Computed values

polar orthorhombic (Pca21) HfO2 with N on 6.25% of the anion sites and compensating vacancies on 3.12% of the O sites, stress-free, Hf32O58N4 cell, uniform polarization reversal with oxygen crossing the cation planes, through Pbcm by r2SCAN meta-GGA (remark: not checked against measurements) → barrier height for polarization switching 204.3 meV per formula unit, end-point energy difference of the switching path (final minus initial) at fixed dopant arrangement 18.5 meV per formula unit, spontaneous polarisation along c, taken as half the switched charge 76.9 μC cm⁻²